Computed values

PBEsol run on ZnNa2SiS2Se2 (space group Fmm2, no. 42), +1.2% (010) biaxial strain finished: static permittivity = 7.8
r2SCAN run on AlCsSeS (space group Ama2, no. 40), uniaxial [001] strain of +1% finished: static permittivity = 6.8
PBEsol run on double perovskite TaAlSr2O6 finished: static permittivity = 25.8 [lab value: static permittivity 12]
r2SCAN run on TaLuN2O (space group Ima2, no. 46) finished: static permittivity = 127.8
PBEsol run on CdSc2O4 (space group R3m, no. 160), using the Sc2ZnO4 cell parameters finished: static permittivity = 16.5
PBEsol run on Au2RbK2CsP2 (space group Pm, no. 6) (remark: doubtful) finished: static permittivity = 14.4
r2SCAN run on ZnMg4S3Se2 (space group R3m, no. 160), +1% (0001) biaxial strain finished: static permittivity = 7.1
PBEsol run on CdMgSe2 (space group Pmmn, no. 59) (remark: doubtful) finished: static permittivity = 26.8
r2SCAN+D4 run on Zn2MgF6 (space group P-31m, no. 162), at 16 GPa finished: static permittivity = 6.9
r2SCAN+D3(BJ)-ATM run on CsClF6 (space group R-3, no. 148) finished: static permittivity = 8.3
r2SCAN+D3(BJ)-ATM run on GaK2F5 (space group P4/mmm, no. 123) finished: static permittivity = 5.9
r2SCAN run on NbTaCd4N6 (space group C2, no. 5) (remark: doubtful) finished: static permittivity = 263.7
PBEsol run on RbKS (space group F-43m) finished: static permittivity = 6.3
r2SCAN run on NaLa2TaS3O3 (space group Pc) finished: static permittivity = 21.7
r2SCAN+D3(BJ) run on WLu6O12 (space group R-3, no. 148) finished: static permittivity = 22.7
PBEsol run on CsHO (space group Cmc21), +3% biaxial strain in the (001) plane finished: static permittivity = 14.2